When one impact of a neutral 25 eV Kr atom on fluorinated monoclinic HfO2(-111) surface with 18.3 F atoms per nm² (normal incidence at 0 K, aimed 0.1 Å off the highest Hf, the path missing an F 1.8 Å above the top by 0.54 Å and a top-level Hf by 0.10 Å) is calculated with r2SCAN molecular dynamics (remark: not checked against measurements; one trajectory, not a mean), the exit energy of the reflected Kr is 2.23 eV, the Kr energy retention on reflection is 8.9 %, the polar exit angle θf of scattered Kr, measured from the normal is 21 degrees and the scattering angle of reflected Kr relative to the incident direction is 159 degrees.
When one impact of a neutral 25 eV Kr atom on Si(100)-2×1 fully covered by Br-Si-Si-Br dimers (normal incidence at 0 K, aimed 0.1 Å off the highest Si, the path missing an Br 2.1 Å above the top by 0.77 Å and a top-level Si by 0.10 Å) is calculated with r2SCAN molecular dynamics (remark: not checked against measurements; one trajectory, not a mean), the exit energy of the reflected Kr is 0.95 eV, the Kr energy retention on reflection is 3.8 %, the polar exit angle θf of scattered Kr, measured from the normal is 21 degrees and the scattering angle of reflected Kr relative to the incident direction is 159 degrees.